Calculated properties

r²SCAN+U run on Re2Fe2Ca3O12 (P1, No. 1) finished: ΔHf = -2.35 eV per atom
r2SCAN meta-GGA run on Sc4CoPd2Ag (R-3m) finished: ΔHf = -0.58 eV per atom
r2SCAN meta-GGA run on ZrTi3Fe4 (P4/mmm) finished: ΔHf = -0.13 eV per atom
r2SCAN meta-GGA run on Ga7Sr2Si (P-4m2, No. 115) finished: ΔHf = -0.41 eV per atom
r²SCAN+rVV10 run on GaBiSr2Se5 (Cmc2_1, No. 36) finished: ΔHf = -1.40 eV per atom
r²SCAN+rVV10 run on Na6Br5Cl (C2/m) finished: ΔHf = -1.85 eV per atom
r2SCAN meta-GGA run on AgPd3Sr2Sb4 (P-4m2, No. 115) finished: ΔHf = -0.75 eV per atom
r2SCAN meta-GGA run on Rh5SrSb3 (Cmcm, No. 63) finished: ΔHf = -0.57 eV per atom
r²SCAN+rVV10 run on C6H8Ag2N4O6S (P-1, No. 2) finished: ΔHf = -0.39 eV per atom
r2SCAN meta-GGA run on Ir2RhFe (Pmm2, No. 25) finished: ΔHf = -0.07 eV per atom
r²SCAN+rVV10 run on Ta2MnS5 (Cmcm, No. 63) finished: ΔHf = -1.06 eV per atom
r²SCAN+rVV10 run on La5As4N (I4, No. 79) finished: ΔHf = -1.68 eV per atom
r2SCAN meta-GGA run on Ba2Sr3Zn4 (P21/c) finished: ΔHf = -0.14 eV per atom
r2SCAN meta-GGA run on Ca5As3H (P6_3/mcm, No. 193) finished: ΔHf = -1.29 eV per atom
r2SCAN meta-GGA run on Cs2C2 (P-62m, No. 189) finished: ΔHf = 0.19 eV per atom
r2SCAN meta-GGA run on HfZr2Rh5 (Pbam) finished: ΔHf = -0.90 eV per atom
r2SCAN meta-GGA run on RuNiMgSi (F-43m, No. 216) finished: ΔHf = -0.39 eV per atom
r²SCAN+rVV10 run on LuOBr (R-3m) finished: ΔHf = -3.19 eV per atom
r2SCAN meta-GGA run on Pb3P6O6N8 (P-3, No. 147) finished: ΔHf = -1.17 eV per atom
r2SCAN meta-GGA run on Ru6Mn5Ge (Cmmm, No. 65) finished: ΔHf = -0.19 eV per atom
r2SCAN meta-GGA run on La2Ru2Ga2B (C2/m) finished: ΔHf = -0.61 eV per atom
r2SCAN meta-GGA run on PdMg2Sc3 (Cmmm, No. 65) finished: ΔHf = -0.32 eV per atom
r²SCAN+rVV10 run on C6H12N2O5S (P-1, No. 2) finished: ΔHf = -0.55 eV per atom
r2SCAN meta-GGA run on Al4Zn (I4/m, No. 87) finished: ΔHf = 0.03 eV per atom